a-SiO₂ with a surface OH coverage of 4.1 per nm², reaction O-H* + Ru(tmm)(CO)3 → O-Ru(CO)3(tmm·H)* (Ru(tmm)(CO)3 = tricarbonyl(trimethylenemethane)ruthenium) at a full inhibitor layer of butyl(dimethylamino)dimethylsilane (bound by SiMe2(nBu)(NMe2) + H* → SiC6H15* + C2H7N; 2.1 per nm²), slab cell with a surface area of 1.45 nm²
functional: optB88-vdW//r2SCAN+rVV10
remark: not checked against measurements; one patch of a glass that a learned potential made; the slab has a lower form
reaction energy before product desorption, relative to the separated reactants: -0.03 eV

bare TiN(100) slab, reaction Ru(tmm)(CO)3 → Ru(tmm)(CO)2* + CO* (Ru(tmm)(CO)3 = tricarbonyl(trimethylenemethane)ruthenium) at a full inhibitor layer of ethanethiol (bound by EtSH → C2H5S* + ½ H2; 5.0 per nm²), slab cell with a surface area of 1.78 nm²
functional: r2SCAN+rVV10
remark: not checked against measurements
reaction energy before product desorption, relative to the separated reactants: 1.02 eV

pristine monoclinic HfO₂(001), etch step *HfF2 + HF(g) → *HfF2-F + H (on 1 O) (HF splitting its H-F bond; once the site has reacted with 2 HF), A = 1.06 nm² per surface cell
functional: RPBE//r2SCAN+rVV10
remark: not checked against measurements; the product is barely a minimum; the surface is metastable, as it has a lower form
reaction energy ΔEr from the isolated reactants to the product: 0.06 eV

BO* + * → B* + O* on Ir(111), with * a surface site
functional: r2SCAN+rVV10//rev-vdW-DF2
remark: not checked against measurements
surface reaction energy ΔE, each adsorbate in its own cell: 0.87 eV

clean Ru(0001), reaction HfCp(NMe2)3 → Hf(C5H5)(NMe2)2* + NMe2* (HfCp(NMe2)3 = (cyclopentadienyl)tris(dimethylamido)hafnium) at a full inhibitor layer of aniline (bound by aniline → C6H6N* + ½ H2; 1.9 per nm²), slab cell with a surface area of 1.57 nm²
functional: r2SCAN+rVV10
remark: not checked against measurements
reaction energy before product desorption, relative to the separated reactants: -0.69 eV

the reaction Al(CH3)F2* → AlF2* + CH3* on Mo(111)
functional: rev-vdW-DF2
remark: this method puts whole depositions too far uphill
surface reaction energy ΔE, each adsorbate in its own cell: 0.18 eV

Al(N(CH₃)₂)2* + Ta(CH₃)₃Cl₂* → Al(N(CH₃)₂)2Cl* + Ta(CH₃)₃Cl* on the Al-terminated Al₃Ta(110) surface
functional: rev-vdW-DF2
remark: this method puts whole depositions too far uphill; an adsorbed state has a lower form, perhaps behind a barrier
surface reaction energy ΔE, each adsorbate in its own cell: -2.46 eV

reaction W(Cp)* + O* → W* + cyclo[CH(O)CHCHCHCH]* on W(110)
functional: rev-vdW-DF2
remark: this method puts whole depositions too far uphill
surface reaction energy ΔE, each adsorbate in its own cell: 1.45 eV

clean Cu(111), reaction SiMe3(NHSiMe3) → SiMe3* + NHSiMe3* (SiMe3(NHSiMe3) = hexamethyldisilazane), slab cell with a surface area of 0.88 nm²
functional: optB88-vdW//r2SCAN+rVV10
remark: not checked against measurements
reaction energy before product desorption, relative to the separated reactants: -0.31 eV

a-Al₂O₃ with a surface OH coverage of 7.2 per nm², reaction SiH4 → SiH3* + H*, slab cell with a surface area of 1.11 nm²
functional: r2SCAN+rVV10
remark: not checked against measurements; one patch of a glass that a learned potential made; the slab has a lower form
ΔE, separated reactants → adsorbed products, annealed surface: 0.15 eV

the reaction Al(N(CH3)2)2(Cp)* → Al(N(CH3)2)2* + (Cp)* on Al/Sc-terminated Al3Sc(111)
functional: rev-vdW-DF2
remark: this method puts whole depositions too far uphill
surface reaction energy ΔE, each adsorbate in its own cell: -0.87 eV

the reaction CHOH* → CH* + OH* on Co(0001)
functional: RPBE//rev-vdW-DF2
remark: not checked against measurements
surface reaction energy ΔE, each adsorbate in its own cell: -0.82 eV

amorphous organosilicate dielectric (SiCOH) averaging 0.67 methyl groups per silicon atom (simulated as Si₂₇C₁₈O₄₅H₅₄), reaction Si-CH3 + NH3 → Si-NH2 + CH4 of one molecule with one Si-CH3 bond, scission of one 1.83 Å bond chosen for its low-lying transition state, with 3 O and 1 C around the attacked silicon and 3 H and 1 Si around the leaving carbon, whose other bonds lie 110°, 110° and 112° from it
functional: rev-vdW-DF2 on r2SCAN+rVV10 geometries
remark: the same calculation in r2SCAN+rVV10 missed its lab check on reaction energies; the glass is a bond-switching model
final-state energy relative to the free reactant molecule and pristine glass (by-product in the gas phase, negative if exoergic): -0.69 eV

the reaction AlH2(N(CH3)3)* → AlH(N(CH3)3)* + H* on Al-terminated Al3Ti(110)
functional: r2SCAN+rVV10//rev-vdW-DF2
remark: this method puts whole depositions too far uphill
surface reaction energy ΔE, each adsorbate in its own cell: 0.20 eV

Ta(NH₃)F₃* → Ta(NH₃)F₂* + F* on the N-terminated ε-TaN(10-11) surface
functional: r2SCAN+rVV10//rev-vdW-DF2
remark: this method puts whole depositions too far uphill
surface reaction energy ΔE, each adsorbate in its own cell: -0.69 eV

CF₃CO* dissociation to CF₂CO* + F* at the (211) surface of rhodium
functional: rev-vdW-DF2
remark: not checked against measurements
surface reaction energy ΔE, each adsorbate in its own cell: -0.71 eV

otherwise clean Ge(111)-2×2 with adatoms, reaction H* + H* → H2(g) (recombinative desorption) at an adatom and the nearest rest atom (Ge-H and Ge-H), 1.66 nm² cell
functional: r2SCAN+rVV10
remark: not checked against measurements; other bonds change too
overall reaction energy, products separated: 0.56 eV
reaction energy to the adsorbed products, before desorption: 0.53 eV
desorption energy of the gaseous product: 0.03 eV

amorphous Si4O5N2, reaction Si-O + HF → Si-F + H-O of one molecule with one Si-O bond, at one 1.64 Å bond picked for a low transition state, with the attacked Si bonded to 3 O and 1 N, and the leaving O to 2 Si at an angle of 125° to the bond
functional: PBE0-D3(BJ) on r2SCAN+rVV10 geometries
remark: the same calculation in r2SCAN+rVV10 missed its lab check on reaction energies; a learned potential made the glass; the attacked bond doesn't fully break
ΔrE relative to the infinitely separated molecule and glass, negative if exoergic: -0.31 eV

the reaction IrCp(CO)* → Ir(Cp)* + CO* on Al/Ir-terminated IrAl(110)
functional: optB88-vdW//rev-vdW-DF2
remark: this method puts whole depositions too far uphill
surface reaction energy ΔE, each adsorbate in its own cell: -0.34 eV

CH₃CNC* → CH₃C* + CN* over Ni-terminated δ-Ni₂Si (100) (b < a < c)
functional: rev-vdW-DF2
remark: not checked against measurements
surface reaction energy ΔE, each adsorbate in its own cell: -0.39 eV

the reaction CH3N* → CH3* + N* on Si-terminated NbSi2(10-12)
functional: optB88-vdW//rev-vdW-DF2
remark: not checked against measurements; the surface itself rearranges
surface reaction energy ΔE, each adsorbate in its own cell: -0.36 eV

the reaction MoF6* → MoF5* + F* on Si-terminated Mo3Si(110)
functional: optB88-vdW//rev-vdW-DF2
remark: this method puts whole depositions too far uphill
surface reaction energy ΔE, each adsorbate in its own cell: -1.13 eV